DFT results

LiC (Immm, no. 71) ((100)-plane biaxial strain: -2.25%) was studied in DFT (PBE), where its CBM effective mass equals 0.60 m0.

ordered Sn0.5Si0.25Ge0.25O2 (Pmmm, no. 47) (+1% axial strain in the [100] direction) was studied in DFT (PBEsol), where its CBM effective mass equals 0.21 m0.